First-principles data

[optB88-vdW//rev-vdW-DF2] AlH(CH₃)(ads) on (Al,Co)-terminated CoAl(110) with CH₂CHCH₂(ads) already present at 3.3 nm⁻², 0.91 nm² of surface per periodic cell (remark: the same calculation in rev-vdW-DF2 missed its lab check on clean surfaces): energy of formation from Al(s) and CH₄(g) = -1.55 eV, shift in adsorption energy vs. the clean surface (positive if weaker) = 0.03 eV